First-principles data

Formula & Space group & Method & Absorption of a small sphere in water (400 to 700 nm) [μm²/μm³] & Absorption of a small sphere in water (700 to 1350 nm) [μm²/μm³] \\
\hline
Y3Zn7Ga4 & C2/m & r2SCAN meta-GGA & 13 & 3.7 \\